DFT results

PBE+D3(BJ)+SOC predicts that hexagonal SnC3 (P-6m2) has a volume of 15.7 Å³/atom.
LDA gives AlSn (P-6m2) (-3% uniaxial strain along [0001]) (remark: doubtful) an energy relative to the unstrained cell of 8.308 meV/atom.